monoclinic HfO2 (P2_1/c, no. 14), Co at an interstitial site, charge +3, spin 1, about Ci symmetry, nucleus: Hf with 7 O at 2.03 to 2.24 Å, 3.0 Å from the atom with the most spin, mean of 2 alike by r2SCAN on HSE06 geometries (remark: hardly checked against measurements for such a metal; the isotropic part lacks core polarization) → Hf-177 isotropic HFCC 7.48 MHz, axial part (A∥ − A_iso)/2 of the ¹⁷⁷Hf hyperfine tensor 0.75 MHz